Computed values

Y3C2 [R-3m] (+1.6% biaxial strain in the (11-20) plane) was studied in r²SCAN, where its N(E) within ~0.2 eV of EF equals 0.251 states/eV per atom.
CrFe2Ni9 [P4/mmm] was studied in HISS, where its N(E) within ~0.4 eV of EF equals 0.184 states/eV per atom, its spin polarisation in the vicinity of the Fermi level equals 41.14 % and its maximum local spin moment equals 3.539 μ_B.
Within r²SCAN, PdAuIn2 [P-3m1] is found to have a N(E) within ~0.2 eV of EF of 0.402 states/eV per atom, a Fermi velocity averaged over the Fermi surface of 9.574 10⁵ m/s, an isotropic shear modulus μ (Hill approximation) of 14.84 GPa, an E_VRH of 42.32 GPa, an elastic stiffness constant C11 of 100.0 GPa and an elastic stiffness constant C12 of 93.76 GPa.
Cu2In [Pnma] was studied in PBEsol, where its N(E) within ~0.4 eV of EF equals 0.255 states/eV per atom.